Simulation summary

formula	symmetry	method	remark	ΔHf [eV per atom]	measured
In₃GaP₂Sb₂	Pm	r2SCAN	-	-0.20	-
In₂Al₂PAs₃	P3m1	MACE-MPA-0 (machine-learned potential)	-	-0.34	-
RhCu₂Al₄	Cmmm	PBEsol	-	-0.49	-
Rb₃KIn₄P₄H₄	R3m	PBEsol	-	-0.31	-
AuAgPdSn	Ama2	vdW-DF-cx	doubtful: it includes the strain energy of another functional's geometry	-0.21	-
Co₂RuPd	P2₁/m	HSE06	doubtful: it includes the strain energy of another functional's geometry	0.01	-
Ba₂CoCuN₂	Pmmm	HSE06	-	-0.40	-
MnCu₃Te₂Se₂	Cmm2	HSE06	-	-0.25	-
Hg₂PbSiP₄	I4̄	HSE06	-	0.04	-
Ga₂AlTe₄	P1	r2SCAN	doubtful: it includes the strain energy of another functional's geometry	-0.36	-
fluorite-type GeO₂	-	optPBE-vdW	-	-1.11	GeO2 (phase not stated): formation enthalpy = -538 kJ/mol (298 K)
CuInSn	Fmm2	r2SCAN	-	-0.01	-